| Formula | Space group | System | Method | Remark | Result |
|---|---|---|---|---|---|
| Ni2InTe(100) | Pbcm | slab thickness = 7.9 Å | HSE06 | doubtful | density of states N(E) averaged over approximately E_F ± 0.2 eV 0.434 states/eV per atom |
| Fe2Ni | Pnma | (100) surface, 10.0 Å film | r²SCAN | - | density of states N(E) averaged over approximately E_F ± 0.2 eV 0.715 states/eV per atom; spin polarization around the Fermi energy -60.56 %; largest local magnetic moment (spin contribution) 3.168 Bohr magnetons |
| Ir2Ni(001) | Pnma | slab thickness = 11.8 Å | HSE06 | - | density of states N(E) averaged over approximately E_F ± 0.2 eV 0.998 states/eV per atom |
| Ag2ZnIn(100) | I4/mmm | slab thickness = 6.2 Å | LDA | doubtful | density of states N(E) averaged over approximately E_F ± 0.2 eV 0.508 states/eV per atom |